DFT results

compound  system  method  result
polar orthorhombic (Pca21) HfO2 with La on 6.25% of the cation sites and W on 3.12% of the cation sites  stress-free, one quasi-random Hf29La2WO64 cell  r²SCAN+rVV10  average Born effective charge of La 4.33 e; average Born effective charge of Hf 5.23 e; average Born effective charge of W 6.57 e; average Born effective charge of O -2.61 e
m-phase HfO₂ (P21/c) containing lanthanum at 9.38% and vanadium at 9.38% of all cations  0 GPa, Hf₂₆La₃V₃O₆₄ quasirandom supercell, single configuration  r²SCAN+rVV10  average Born effective charge of La 4.30 e; average Born effective charge of Hf 5.25 e; average Born effective charge of V 5.50 e; average Born effective charge of O -2.59 e
m-phase HfO₂ (P21/c) containing lanthanum at 6.25% and vanadium at 6.25% of all cations  0 GPa, Hf₂₈La₂V₂O₆₄ quasirandom supercell, single configuration  r²SCAN+rVV10  average Born effective charge of La 4.34 e; average Born effective charge of Hf 5.20 e; average Born effective charge of V 5.43 e; average Born effective charge of O -2.58 e